crystal; symmetry; theory; result
B4As3N; P-43m; DFT-LDA; "polycrystalline Poisson's ratio ν (Hill average) 0.164; Vickers hardness H_V from an empirical formula 23.52 GPa; polycrystalline P-wave velocity 8.583 km/s; isotropic aggregate V_S 5.443 km/s; Θ_D (elastic) 798.2 K"
Ag9NTe3; Pm-3m, cubic; WC; "polycrystalline Poisson's ratio ν (Hill average) 0.441; polycrystalline P-wave velocity 3.311 km/s; isotropic aggregate V_S 1.077 km/s; Θ_D (elastic) 133.4 K"
Li2MoO4; Fd-3m, cubic; vdW-DF-C09; "polycrystalline Poisson's ratio ν (Hill average) 0.248; polycrystalline P-wave velocity 5.848 km/s; isotropic aggregate V_S 3.387 km/s; Θ_D (elastic) 508.4 K"
AgBC4N4; P-43m; HSE06 hybrid DFT; "polycrystalline Poisson's ratio ν (Hill average) 0.434; polycrystalline P-wave velocity 4.526 km/s; isotropic aggregate V_S 1.541 km/s; Θ_D (elastic) 194.4 K"